Relaxed structures from a DFT study of these cases:
- a layer of atomic H on the Si-terminated Mo3Si(110) surface; 10.3 H atoms/nm²
- subsurface interstitial H under the Si-terminated Mo3Si(110) surface
- inward diffusion of H at the Si-terminated Mo3Si(110) surface
- outward diffusion of H at the Si-terminated Mo3Si(110) surface
- the transition state for diffusion of H into the Si-terminated Mo3Si(110) surface

They can include metastable forms, forms that only their symmetry keeps from distorting, and reference structures, such as a clean host or a free molecule. Many lattices were held, and may come from another functional. Learned potentials proposed many of the starting structures, and made any amorphous part.

A slab (7 H, 36 Mo and 16 Si atoms), relaxed in rev-vdW-DF2 with the first 16 atoms held:
59
Lattice="8.4742 0 0 -2.8247 7.9895 0 0 0 23.9" pbc="T T F"
Si 0 0 5.5
Si 4.237 0 5.5
Si -1.412 3.995 5.5
Si 2.825 3.995 5.5
Mo 6.356 1.498 6.365
Mo 0.706 2.497 6.365
Mo 0.706 5.493 6.365
Mo 3.531 6.491 6.365
Mo 2.119 0 7.23
Mo 3.531 1.997 7.23
Mo 4.943 3.995 7.23
Mo -2.119 5.992 7.23
Mo 7.768 0.499 8.095
Mo -0.706 3.495 8.095
Mo 2.119 4.494 8.095
Mo 2.119 7.49 8.095
Si 1.403 1.987 8.932
Si 5.648 1.986 8.928
Si 0.015 6 8.933
Si 4.238 6.004 8.93
Mo 3.509 0.498 9.848
Mo 3.492 3.445 9.822
Mo 6.399 4.546 9.825
Mo -2.096 7.489 9.847
Mo 7.764 2.005 10.661
Mo 0.709 3.994 10.676
H 4.944 3.992 10.723
Mo 2.123 5.991 10.67
Mo 3.531 7.987 10.66
Mo 2.1 1.499 11.574
Mo 4.951 2.414 11.6
Mo 4.951 5.563 11.614
Mo -0.691 6.5 11.569
Si -0.006 0.029 12.42
Si -1.396 3.991 12.441
Si 2.802 4.008 12.449
Si 1.44 7.952 12.455
Mo 6.451 1.425 13.314
Mo 0.618 2.547 13.305
Mo 0.777 5.444 13.288
Mo 3.466 6.559 13.317
Mo 2.104 0.025 14.125
Mo 3.525 1.991 14.069
Mo 4.946 3.971 14.15
Mo -2.115 6.021 14.162
Mo 2.298 4.349 15.089
Mo 7.958 0.376 15.218
Mo -0.865 3.608 15.238
Mo 1.918 7.62 15.203
H 6.062 4.701 15.553
Si 0.108 5.903 15.649
Si 5.769 1.914 15.662
Si 1.34 2.05 15.689
Si 4.086 6.07 15.719
H 5.094 0.727 16.672
H 2.015 3.233 16.662
H 1.015 6.916 16.677
H 7.773 0.421 16.935
H -0.695 3.521 16.953

A slab (7 H, 36 Mo and 16 Si atoms), relaxed in rev-vdW-DF2 with the first 16 atoms held:
59
Lattice="8.4742 0 0 -2.8247 7.9895 0 0 0 23.9" pbc="T T F"
Si 0 0 5.5
Si 4.237 0 5.5
Si -1.412 3.995 5.5
Si 2.825 3.995 5.5
Mo 6.356 1.498 6.365
Mo 0.706 2.497 6.365
Mo 0.706 5.493 6.365
Mo 3.531 6.491 6.365
Mo 2.119 0 7.23
Mo 3.531 1.997 7.23
Mo 4.943 3.995 7.23
Mo -2.119 5.992 7.23
Mo 7.768 0.499 8.095
Mo -0.706 3.495 8.095
Mo 2.119 4.494 8.095
Mo 2.119 7.49 8.095
Si 1.404 1.979 8.906
Si 5.66 1.99 8.93
Si -0.001 6 8.929
Si 4.239 5.998 8.935
Mo 3.52 0.505 9.845
Mo 3.594 3.486 9.809
Mo 6.34 4.508 9.844
Mo -2.104 7.475 9.843
Mo 0.673 4.022 10.648
Mo 6.36 0.001 10.662
Mo -0.706 2.003 10.656
Mo 2.123 6.007 10.667
H 2.269 3.216 11.041
Mo 2.106 1.473 11.587
Mo 4.975 2.49 11.566
Mo 4.947 5.501 11.58
Mo -0.694 6.489 11.564
Si -0.007 0.017 12.414
Si -1.399 3.997 12.428
Si 1.455 7.97 12.45
Si 2.869 4.087 12.565
Mo 6.452 1.452 13.289
Mo 0.616 2.555 13.311
Mo 0.787 5.455 13.289
Mo 3.494 6.571 13.3
Mo 2.114 0.039 14.114
Mo 3.544 2.007 14.069
Mo 4.978 3.979 14.169
Mo -2.102 6.033 14.154
Mo 2.298 4.372 15.119
Mo 7.966 0.393 15.205
Mo -0.849 3.617 15.239
Mo 1.93 7.634 15.191
H 6.086 4.724 15.563
Si 0.114 5.919 15.648
Si 5.793 1.91 15.659
Si 1.357 2.054 15.684
Si 4.095 6.089 15.713
H 5.099 0.725 16.666
H 2.022 3.224 16.672
H 1.018 6.946 16.664
H 7.792 0.43 16.924
H -0.67 3.516 16.95

A slab (7 H, 36 Mo and 16 Si atoms), relaxed in rev-vdW-DF2 with the first 16 atoms held:
59
Lattice="8.4742 0 0 -2.8247 7.9895 0 0 0 23.9" pbc="T T F"
Si 0 0 5.5
Si 4.237 0 5.5
Si -1.412 3.995 5.5
Si 2.825 3.995 5.5
Mo 6.356 1.498 6.365
Mo 0.706 2.497 6.365
Mo 0.706 5.493 6.365
Mo 3.531 6.491 6.365
Mo 2.119 0 7.23
Mo 3.531 1.997 7.23
Mo 4.943 3.995 7.23
Mo -2.119 5.992 7.23
Mo 7.768 0.499 8.095
Mo -0.706 3.495 8.095
Mo 2.119 4.494 8.095
Mo 2.119 7.49 8.095
Si 1.413 1.997 8.931
Si 5.648 1.998 8.93
Si 0 5.991 8.93
Si 4.238 5.992 8.932
Mo 3.513 0.51 9.835
Mo 3.55 3.486 9.835
Mo 6.34 4.506 9.839
Mo -2.103 7.478 9.837
Mo 7.765 2.003 10.648
Mo 6.356 0 10.652
Mo 0.707 3.996 10.656
Mo 2.121 5.992 10.658
Mo 2.106 1.509 11.551
Mo 4.957 2.488 11.552
Mo 4.94 5.497 11.565
Mo -0.701 6.489 11.554
Si 8.464 0.017 12.402
Si -1.405 3.987 12.417
Si 2.801 4.014 12.415
Si 1.448 7.959 12.421
Mo 6.445 1.441 13.281
Mo 0.608 2.536 13.277
Mo 0.768 5.435 13.271
Mo 3.475 6.551 13.275
Mo 3.538 1.992 14.018
Mo 2.113 0.012 14.095
Mo 4.939 3.988 14.116
Mo -2.124 6.027 14.139
Mo 2.295 4.345 15.073
Mo 7.941 0.416 15.24
Mo 1.912 7.609 15.167
Mo -0.882 3.586 15.255
H 6.07 4.71 15.532
Si 5.691 1.927 15.608
Si 1.439 2.031 15.604
Si 0.094 5.897 15.623
Si 4.08 6.087 15.68
H -0.239 1.991 16.319
H 5.074 0.718 16.637
H 1.968 3.243 16.645
H 1.018 6.895 16.647
H 7.659 0.242 16.934
H -0.795 3.679 16.979

A slab (7 H, 36 Mo and 16 Si atoms), relaxed in rev-vdW-DF2 with the first 16 atoms held:
59
Lattice="8.4742 0 0 -2.8247 7.9895 0 0 0 23.9" pbc="T T F"
Si 0 0 5.5
Si 4.237 0 5.5
Si -1.412 3.995 5.5
Si 2.825 3.995 5.5
Mo 6.356 1.498 6.365
Mo 0.706 2.497 6.365
Mo 0.706 5.493 6.365
Mo 3.531 6.491 6.365
Mo 2.119 0 7.23
Mo 3.531 1.997 7.23
Mo 4.943 3.995 7.23
Mo -2.119 5.992 7.23
Mo 7.768 0.499 8.095
Mo -0.706 3.495 8.095
Mo 2.119 4.494 8.095
Mo 2.119 7.49 8.095
Si 1.415 1.997 8.931
Si 5.648 1.997 8.932
Si 0.001 5.991 8.927
Si 4.238 5.992 8.932
Mo 3.513 0.511 9.838
Mo 3.549 3.484 9.835
Mo 6.339 4.506 9.837
Mo -2.103 7.479 9.837
Mo 7.764 2.003 10.649
Mo 6.357 0 10.656
Mo 0.708 3.996 10.657
Mo 2.122 5.992 10.652
Mo -0.692 6.49 11.541
Mo 2.108 1.508 11.558
Mo 4.954 2.494 11.56
Mo 4.933 5.499 11.56
Si 8.467 0.015 12.406
Si -1.409 3.986 12.398
Si 2.807 4.017 12.42
Si 1.451 7.966 12.421
Mo 6.444 1.436 13.279
Mo 0.608 2.542 13.277
Mo 0.778 5.444 13.263
Mo 3.488 6.561 13.293
Mo 3.52 2.003 14.045
Mo 2.105 0.022 14.089
Mo 4.951 3.973 14.138
Mo -2.096 6.014 14.091
Mo 2.271 4.331 15.07
Mo -0.873 3.607 15.194
Mo 1.88 7.64 15.17
Mo 7.924 0.399 15.253
H 6.057 4.749 15.518
Si 5.761 1.905 15.634
Si 0.094 5.903 15.62
Si 1.336 2.033 15.654
Si 4.023 6.021 15.66
H 5.036 0.716 16.645
H 1.969 3.241 16.641
H 1.002 6.924 16.646
H 4.842 7.111 16.61
H 7.755 0.782 16.921
H -0.706 3.528 16.909

A slab (7 H, 36 Mo and 16 Si atoms), relaxed in rev-vdW-DF2 with the first 16 atoms held:
59
Lattice="8.4742 0 0 -2.8247 7.9895 0 0 0 23.9" pbc="T T F"
Si 0 0 5.5
Si 4.237 0 5.5
Si -1.412 3.995 5.5
Si 2.825 3.995 5.5
Mo 6.356 1.498 6.365
Mo 0.706 2.497 6.365
Mo 0.706 5.493 6.365
Mo 3.531 6.491 6.365
Mo 2.119 0 7.23
Mo 3.531 1.997 7.23
Mo 4.943 3.995 7.23
Mo -2.119 5.992 7.23
Mo 7.768 0.499 8.095
Mo -0.706 3.495 8.095
Mo 2.119 4.494 8.095
Mo 2.119 7.49 8.095
Si 1.415 1.997 8.93
Si 5.646 2.007 8.924
Si 0.001 5.989 8.928
Si 4.24 5.987 8.929
Mo 3.512 0.511 9.835
Mo 3.55 3.485 9.836
Mo 6.341 4.508 9.841
Mo -2.097 7.479 9.842
Mo 6.343 0.002 10.604
Mo -0.708 2.01 10.645
Mo 0.709 3.992 10.663
Mo 2.117 5.987 10.655
Mo 2.122 1.523 11.559
Mo 4.958 2.493 11.558
Mo 4.938 5.486 11.571
Mo -0.687 6.478 11.553
Si 0.119 0.038 12.408
Si -1.403 3.992 12.421
Si 2.807 3.999 12.424
H 3.942 7.949 12.4
Si 1.408 7.957 12.436
Mo 6.442 1.478 13.309
Mo 0.623 2.55 13.299
Mo 0.771 5.425 13.285
Mo 3.44 6.481 13.311
Mo 2.115 0.019 14.125
Mo 3.526 1.996 14.062
Mo 4.94 3.974 14.138
Mo -2.122 6.021 14.14
Mo 2.294 4.332 15.095
Mo 7.947 0.371 15.203
Mo -0.869 3.598 15.231
Mo 1.91 7.615 15.183
H 6.062 4.703 15.536
Si 0.102 5.893 15.646
Si 5.765 1.908 15.667
Si 1.335 2.038 15.682
Si 4.078 6.064 15.718
H 5.091 0.703 16.66
H 2.007 3.223 16.665
H 1.032 6.907 16.663
H 7.762 0.411 16.919
H -0.694 3.514 16.944

A slab (7 H, 36 Mo and 16 Si atoms), relaxed in rev-vdW-DF2 with the first 16 atoms held:
59
Lattice="8.4742 0 0 -2.8247 7.9895 0 0 0 23.9" pbc="T T F"
Si 0 0 5.5
Si 4.237 0 5.5
Si -1.412 3.995 5.5
Si 2.825 3.995 5.5
Mo 6.356 1.498 6.365
Mo 0.706 2.497 6.365
Mo 0.706 5.493 6.365
Mo 3.531 6.491 6.365
Mo 2.119 0 7.23
Mo 3.531 1.997 7.23
Mo 4.943 3.995 7.23
Mo -2.119 5.992 7.23
Mo 7.768 0.499 8.095
Mo -0.706 3.495 8.095
Mo 2.119 4.494 8.095
Mo 2.119 7.49 8.095
Si 1.417 1.996 8.931
Si 5.65 1.996 8.931
Si 0.007 5.987 8.927
Si 4.239 5.992 8.934
Mo 3.517 0.512 9.839
Mo 3.55 3.487 9.829
Mo 6.339 4.506 9.841
Mo -2.092 7.472 9.82
Mo -0.705 2.003 10.646
Mo 0.711 3.992 10.659
Mo 2.123 5.987 10.656
Mo 3.531 7.986 10.658
Mo -0.685 6.483 11.55
Mo 2.118 1.513 11.564
Mo 4.952 2.495 11.55
Mo 4.936 5.491 11.573
Si 0.047 0.019 12.326
Si -1.407 3.994 12.415
Si 2.799 3.987 12.422
Si 1.444 7.965 12.435
Mo 6.43 1.484 13.274
Mo 0.607 2.536 13.301
Mo 0.769 5.432 13.274
Mo 3.43 6.485 13.284
H 4.346 7.93 13.815
Mo 2.085 0.028 14.103
Mo 3.521 1.988 14.061
Mo 4.938 3.971 14.14
Mo -2.122 6.022 14.15
Mo 2.298 4.338 15.081
Mo -0.866 3.614 15.224
Mo 1.887 7.616 15.191
Mo 8 0.394 15.347
H 6.05 4.695 15.538
Si 0.088 5.912 15.63
Si 5.79 1.892 15.655
Si 1.353 2.07 15.695
Si 4.075 6.066 15.719
H 5.071 0.696 16.657
H 2.029 3.301 16.668
H 1.03 6.899 16.67
H -0.676 3.587 16.937
H 7.813 0.465 17.056

A slab (7 H, 36 Mo and 16 Si atoms), relaxed in rev-vdW-DF2 with the first 16 atoms held:
59
Lattice="8.4742 0 0 -2.8247 7.9895 0 0 0 23.9" pbc="T T F"
Si 0 0 5.5
Si 4.237 0 5.5
Si -1.412 3.995 5.5
Si 2.825 3.995 5.5
Mo 6.356 1.498 6.365
Mo 0.706 2.497 6.365
Mo 0.706 5.493 6.365
Mo 3.531 6.491 6.365
Mo 2.119 0 7.23
Mo 3.531 1.997 7.23
Mo 4.943 3.995 7.23
Mo -2.119 5.992 7.23
Mo 7.768 0.499 8.095
Mo -0.706 3.495 8.095
Mo 2.119 4.494 8.095
Mo 2.119 7.49 8.095
Si 1.414 1.996 8.93
Si 5.649 1.996 8.931
Si 0.002 5.99 8.93
Si 4.238 5.993 8.931
Mo 3.514 0.511 9.837
Mo 3.549 3.485 9.832
Mo 6.341 4.505 9.835
Mo -2.102 7.476 9.834
Mo -0.707 2.005 10.649
Mo 0.71 3.993 10.658
Mo 2.122 5.989 10.655
Mo 3.531 7.988 10.658
Mo 4.958 2.491 11.55
Mo 2.108 1.507 11.558
Mo 4.939 5.492 11.559
Mo -0.7 6.49 11.554
Si -0.002 0.016 12.387
Si -1.402 3.991 12.41
Si 2.805 4.001 12.418
Si 1.437 7.962 12.415
Mo 6.45 1.466 13.279
Mo 0.619 2.543 13.29
Mo 0.777 5.439 13.266
Mo 3.465 6.512 13.276
Mo 3.527 1.989 14.046
Mo 2.107 0.022 14.105
Mo 4.943 3.978 14.116
Mo -2.111 6.017 14.133
H 3.556 7.984 14.436
Mo 2.297 4.354 15.072
Mo -0.854 3.595 15.219
Mo 1.862 7.628 15.217
Mo 8.031 0.367 15.251
H 6.067 4.693 15.517
Si 0.096 5.893 15.629
Si 5.738 1.964 15.655
Si 1.363 2.066 15.671
Si 4.114 6.03 15.717
H 5.125 0.737 16.66
H 2.038 3.259 16.652
H 1.008 6.912 16.689
H -0.654 3.513 16.929
H 7.943 0.412 16.972
